HSE06 ΔSCF on r2SCAN geometries gives Ge on Y's site next to Ge on Y's site in cubic Y2O3 (space group Ia-3) (charge +2, on the Y site with 6 O at 2.25 to 2.33 Å, atom: O with 1 Ge at 1.79 Å and 2 Y at 2.40 to 2.42 Å, 1.8 Å from the defect) (remark: such values missed their lab check) a core-level O 1s binding-energy shift (relative to the perfect crystal) of 1.16 eV.
r2SCAN ΔSCF on r2SCAN+rVV10 geometries gives a surface O atom (bonded to 3 La, and to Mo of the adsorbate; 0.8 Å below the adsorbate-free surface's top heavy atom) beside intact adsorbed MoO2Cl2 on hydroxylated hexagonal La2O3(0001) (10.0 OH/nm²) (surface concentration Γ = 0.83 nm⁻²) (remark: its lab check passed, but had no case like this; one of several forms of this termination; the surface is metastable, as it has a lower form; partly dissociated, with a bond stretched by over 18%; the substrate's O line converged slowly; a bond of the surface opens; a little less sure, as it converged slowly) a core-level O 1s binding-energy shift (relative to the substrate's own line) of 1.78 eV and a final-state (screening) part of the O 1s shift (relative to the substrate's own line) of 0.15 eV.
LAK ΔSCF on r2SCAN geometries gives an O atom (of a hydroxyl; neighbours Ga at 2.02 Å (which has 5 O), Zn at 2.04 Å (3 O), In at 2.29 Å (6 O); H at 0.974 Å; 0.97 Å from the defect) at interstitial H (charge -1; as a hydroxyl; nearest metals Zn at 2.3 Å, Ga at 2.3 Å, In at 2.5 Å, Ga at 2.8 Å and Ga at 3.0 Å) in amorphous In-Ga-Zn oxide (In:Ga:Zn = 1:4:1) (remark: a learned potential made the glass; metals trap two of the electrons, and in HSE06 such forms are almost never as stable as charge +1; without the cell's charged background, about 0.2 eV higher per unit of positive charge) a core-level O 1s binding-energy shift (relative to its element's mean in the defect-free film) of 1.43 eV.
PBEsol ΔSCF on HSE06 geometries predicts that an O atom (bonded to 1 H at 0.99 Å, 1 Zn at 2.13 Å, 1 Hf at 2.20 Å and 1 In at 2.37 Å; bonded to the added H; 0.6 Å into the amorphous In3GaZn2O8 from the interface) at an O vacancy with added H (charge +3; 1.1 Å into the amorphous In3GaZn2O8 from the interface) in a stack of amorphous HfO2 on amorphous In3GaZn2O8 (remark: atoms' shifts narrowly missed their lab check; one small model of the interface; includes a wider rearrangement of the stack; atoms move off their sites; the passivant doesn't stay bonded at the defect) has a core-level O 1s binding-energy shift (relative to the same atom without the defect) of 1.60 eV, an initial-state part of the O 1s shift (relative to the same atom without the defect) of 0.97 eV and a final-state (screening) part of the O 1s shift (relative to the same atom without the defect) of 0.63 eV.
HSE06 ΔSCF predicts that an O atom (bonded to 3 Hf at 2.05 to 2.14 Å; 3.0 Å from the defect's centre; 1.5 Å into the amorphous HfO2 from the interface at the N face (000-1) of GaN) at an N dangling bond (backed by three Ga) (charge -1; 1.1 Å into the GaN from the interface at the N face (000-1) of GaN) in a stack of HfO2/GaN(0001) interface (remark: atoms' shifts narrowly missed their lab check; one small model of the interface) has a core-level O 1s binding-energy shift (relative to the mean line inside the amorphous HfO2 without the defect) of -0.49 eV.
r2SCAN ΔSCF predicts that the vacancy–tantalum complex (VO–TaHf) in ordered Hf0.5Zr0.5O2 (space group Pc) (polar orthorhombic phase, Hf and Zr in alternate (001) planes, charge -1, on the O site with 2 Hf at 2.12 to 2.24 Å and 2 Zr at 2.15 to 2.26 Å, atom: O with 1 Ta at 1.96 Å and 2 Zr at 2.08 to 2.14 Å, 2.0 Å from the defect) (remark: such values missed their lab check) has a core-level O 1s binding-energy shift (relative to the same site in the perfect crystal) of 0.35 eV, a core-level O 1s binding-energy shift (relative to the mean over O's sites in the perfect crystal) of 0.13 eV, an initial-state part of the O 1s shift (relative to the same site in the perfect crystal) of 0.48 eV and a final-state (screening) part of the O 1s shift (relative to the same site in the perfect crystal) of -0.13 eV.
LAK ΔSCF on r2SCAN geometries predicts that an O atom (neighbours In at 2.06 Å (which has 4 O), In at 2.10 Å (6 O), In at 2.23 Å (5 O); 2.81 Å from the defect) at interstitial H (charge -1; as H on metal; nearest metals Zn at 1.6 Å, In at 1.9 Å, Ga at 3.4 Å, Zn at 3.5 Å and Zn at 3.5 Å) in a-InGaZnO (In:Ga:Zn = 2:1:2) (remark: not checked against measurements; a learned potential made the glass; usually not the lowest form at this charge; without the cell's charged background, about 0.2 eV higher per unit of positive charge) has a core-level O 1s binding-energy shift (relative to its element's mean in the defect-free film) of -0.82 eV.
r2SCAN ΔSCF on HSE06 geometries gives an O atom (bonded to 2 Zr at 2.11 to 2.24 Å and 2 Hf at 2.15 to 2.17 Å; 2.5 Å from the defect's centre; 5.2 Å into the orthorhombic Hf0.5Zr0.5O2 from the interface) at an O vacancy (charge -2; 4.5 Å into the orthorhombic Hf0.5Zr0.5O2 from the interface) in a stack of orthorhombic Hf0.5Zr0.5O2(100) film on an amorphous SiO2 substrate (remark: atoms' shifts narrowly missed their lab check; one small model of the interface; the alloy is an ordered stand-in) a core-level O 1s binding-energy shift (relative to the same atom without the defect) of -0.21 eV.
r2SCAN ΔSCF gives an O atom (neighbours Zn at 2.00 Å (which has 4 O), Zn at 2.05 Å (4 O), In at 2.20 Å (6 O), In at 2.22 Å (5 O)) in indium zinc oxide (amorphous, 1 In per 2 Zn) (quenched structure 7, no defects) (remark: not checked against measurements; a learned potential made the glass) a core-level O 1s binding-energy shift (relative to its element's mean in the defect-free film) of -0.23 eV.
PBEsol ΔSCF on HSE06 geometries gives an O atom (bonded to 1 Si at 1.60 Å and 1 Sb at 1.94 Å with an angle of 149°; bonded to the added Sb; 1.9 Å into the amorphous SiO2 from the interface) at a Si dangling bond (backed by two O and one Si) with Sb in place of the Si (charge 0; 1.7 Å into the amorphous SiO2 from the interface) in a stack of SiO2 on Si(110) (remark: atoms' shifts narrowly missed their lab check; one small model of the interface) a core-level O 1s binding-energy shift (relative to the same atom without the defect) of -0.92 eV, an initial-state part of the O 1s shift (relative to the same atom without the defect) of -0.36 eV and a final-state (screening) part of the O 1s shift (relative to the same atom without the defect) of -0.56 eV.
r2SCAN ΔSCF gives an O atom (neighbours Ga at 1.82 Å (which has 4 O), In at 2.04 Å (5 O), In at 2.19 Å (6 O)) in indium gallium oxide (amorphous, 2 In per 1 Ga) (quenched structure 4, no defects) (remark: not checked against measurements; a learned potential made the glass) a core-level O 1s binding-energy shift (relative to its element's mean in the defect-free film) of -0.37 eV.
HSE06 ΔSCF on r2SCAN geometries gives an O atom (neighbours In at 2.09 Å (which has 4 O), In at 2.10 Å (5 O), Ga at 2.10 Å (5 O), In at 2.15 Å (6 O); 2.67 Å from the defect) at an O vacancy with one H 2.2 Å away (charge -1; as H on metal; the missing O was bonded to 4 In; the metals nearest to the vacant site are In at 1.8 Å, In at 2.0 Å, In at 2.4 Å, In at 2.6 Å and In at 3.7 Å) in a-InGaZnO (In:Ga:Zn = 3:1:1) (remark: not checked against measurements; a learned potential made the glass; it may ionize in a larger cell; metals trap two of the electrons, and in HSE06 such forms are almost never as stable as charge +1; without the cell's charged background, about 0.2 eV higher per unit of positive charge) a core-level O 1s binding-energy shift (relative to its element's mean in the defect-free film) of -0.23 eV.